DFT results

r²SCAN+SOC run on monoclinic Nb₃TaTi₄C₈ (space group C2/m), neutral Ta antisite on the Ti site (site 1 of 2), supercell size: 48 atoms finished: DOS within ~0.4 eV of E_F = 0.301 states/eV per atom
r2SCAN run on trigonal GaIn₂P₂As (space group P-3m1) finished: DOS within ~0.4 eV of E_F = 0.430 states/eV per atom
r²SCAN+SOC run on tetragonal Ta₃B₂ (space group P4/mbm) finished: DOS within ~0.4 eV of E_F = 0.277 states/eV per atom
HSEsol run on Ge10Si5C (space group P1), neutral Si vacancy (site 3 of 5), 32-atom cell finished: DOS within ~0.4 eV of E_F = 0.119 states/eV per atom
PBEsol run on tetragonal Cu₄CaSi₃ (space group P4/mmm), Sb dopant on a Si site (5-fold site), 1 of 12 replaced finished: DOS within ~0.4 eV of E_F = 0.343 states/eV per atom
PBEsol run on orthorhombic Al₄CrHf (space group Pmma), Sc dopant on a Hf site, with 12.5% scandium finished: DOS within ~0.4 eV of E_F = 0.569 states/eV per atom, electron spin polarization in an energy window around E_F = -9.14 %, total magnetic moment per cell = 9.161 Bohr magnetons, largest local spin magnetic moment μ_spin = 1.253 Bohr magnetons
HSE06 run on monoclinic Ge₈Si₅C₃ (space group Cm), neutral Si monovacancy (site 5 of 5), supercell size: 48 atoms finished: DOS within ~0.4 eV of E_F = 0.171 states/eV per atom
HSE06 run on α-diplatinum silicide finished: DOS within ~0.4 eV of E_F = 0.205 states/eV per atom, Hill shear modulus = 82.76 GPa, aggregate Young's modulus Y (VRH) = 221.8 GPa, stiffness matrix element C11 = 333.9 GPa, stiffness matrix element C12 = 224.6 GPa, stiffness matrix element C13 = 171.3 GPa
r2SCAN run on orthorhombic CuPd₂Zr (space group Pmmn), Ti dopant on a Zr site, 1 of 8 replaced finished: DOS within ~0.4 eV of E_F = 0.425 states/eV per atom
r2SCAN run on tetragonal Ga₅ZnY (space group P4/mmm), In dopant on a Ga site (11-fold site), 1 of 20 replaced finished: DOS within ~0.4 eV of E_F = 0.325 states/eV per atom
r²SCAN+SOC run on Y2ZnAl (space group Fm-3m), neutral Zn-on-Al antisite, 32-atom cell finished: DOS within ~0.4 eV of E_F = 0.598 states/eV per atom
r2SCAN run on tetragonal AuCo₂Hf₅ (space group I4/mcm), neutral Hf interstitial, supercell size: 32 atoms finished: DOS within ~0.4 eV of E_F = 0.831 states/eV per atom